Computed values

PBE predicts that ZnSnPAs in Cc has a lowest optical phonon at the zone centre (negative if imaginary) of 69.00 cm⁻¹. PBEsol predicts that a neutral Si vacancy in Ti3C2Si in P63/mmc (48-atom cell) has a mean outward shift of the defect site's first shell of neighbours of -0.003 Å and a largest shift of a host atom of 0.149 Å.